Simulation summary

## BuSH adsorbed on α-quartz SiO2(0001) with 9.7 geminal silanols per nm², molecular adsorption, coverage 0.70 nm⁻²
r2SCAN+rVV10 results
remark: this method missed its lab check
binding energy to the surface (negative if bound): -0.51 eV

## MeCHO adsorbed on Si(100)-(2×1), with one Cl on each dimer atom, molecular adsorption, coverage 0.85 nm⁻²
RPBE-D3//r2SCAN+rVV10 results
remark: not checked against measurements; at best metastable, as a reacted form is lower in r2SCAN+rVV10
binding energy to the surface (negative if bound): -0.19 eV

## CH4 adsorbed on amine-functionalized monoclinic HfO2(001) with bridging NH2 and bridging OH at 3.8 and 3.8 per nm², respectively, molecular adsorption, coverage 0.95 nm⁻²
HSE06-D3//r2SCAN+rVV10 results
remark: not checked against measurements; the surface is metastable, as it has a lower form
binding energy to the surface (negative if bound): -0.25 eV